Computed values

| formula | symmetry | system | method | remark | result |
|---|---|---|---|---|---|
| cubic NbC (niobium carbide) | #225 | silicon impurity atoms dissolved, rich limits set by the pure elements or spontaneous vacancies, ignoring other compounds | r2SCAN meta-GGA | not checked against measurements; this route is in doubt | equilibrium interstitial diffusion activation energy Q in the Nb-rich limit, measured from its lowest-energy site 6.82 eV; equilibrium interstitial diffusion activation energy Q in the C-rich limit, measured from its lowest-energy site 6.88 eV |
| trigonal Nb2N (diniobium nitride) | #162 | magnesium impurity atoms dissolved, rich limits set by the pure elements or spontaneous vacancies, ignoring other compounds | RPBE on r²SCAN geometries | not checked against measurements | equilibrium interstitial diffusion activation energy Q in the Nb-rich limit, measured from its lowest-energy site 6.71 eV; equilibrium interstitial diffusion activation energy Q in the N-rich limit, measured from its lowest-energy site 7.93 eV |
| orthorhombic IrSi (iridium monosilicide) | #62 | nickel impurity atoms dissolved, rich limits set by the pure elements or spontaneous vacancies, ignoring other compounds | optB86b-vdW on r²SCAN geometries | not checked against measurements | equilibrium interstitial diffusion activation energy Q in the Ir-rich limit, measured from its lowest-energy site 2.57 eV; equilibrium interstitial diffusion activation energy Q in the Si-rich limit, measured from its lowest-energy site 3.86 eV |
| trigonal V2N (divanadium nitride) | #162 | iron impurity atoms dissolved, rich limits set by the pure elements or spontaneous vacancies, ignoring other compounds | PBEsol on r²SCAN geometries | not checked against measurements | equilibrium interstitial diffusion activation energy Q in the V-rich limit, measured from its lowest-energy site 3.26 eV; equilibrium interstitial diffusion activation energy Q in the N-rich limit, measured from its lowest-energy site 4.95 eV |
| hexagonal HfB2 (hafnium diboride) | #191 | iridium impurity atoms dissolved, rich limits set by the pure elements or spontaneous vacancies, ignoring other compounds | RPBE on r²SCAN geometries | not checked against measurements; may not be converged with the cell's size; this route is in doubt | equilibrium interstitial diffusion activation energy Q in the Hf-rich limit, measured from its lowest-energy site 9.10 eV; equilibrium interstitial diffusion activation energy Q in the B-rich limit, measured from its lowest-energy site 9.95 eV |
| orthorhombic TiSi (titanium monosilicide) | #62 | platinum impurity atoms dissolved, rich limits set by the pure elements or spontaneous vacancies, ignoring other compounds | RPBE on r²SCAN geometries | not checked against measurements | equilibrium interstitial diffusion activation energy Q in the Ti-rich limit, measured from its lowest-energy site 5.52 eV; equilibrium interstitial diffusion activation energy Q in the Si-rich limit, measured from its lowest-energy site 4.08 eV |
| cubic NiSi2 (nickel disilicide) | #225 | gallium impurity atoms dissolved, rich limits set by the pure elements or spontaneous vacancies, ignoring other compounds | optB86b-vdW on r²SCAN geometries | not checked against measurements | equilibrium interstitial diffusion activation energy Q in the Ni-rich limit, measured from its lowest-energy site 5.65 eV; equilibrium interstitial diffusion activation energy Q in the Si-rich limit, measured from its lowest-energy site 5.16 eV |
| tetragonal Nb4N3 | #139 | rhenium impurity atoms dissolved, rich limits set by the pure elements or spontaneous vacancies, ignoring other compounds | RPBE on r²SCAN geometries | not checked against measurements; this route is in doubt | equilibrium interstitial diffusion activation energy Q in the Nb-rich limit, measured from its lowest-energy site 7.30 eV; equilibrium interstitial diffusion activation energy Q in the N-rich limit, measured from its lowest-energy site 8.68 eV |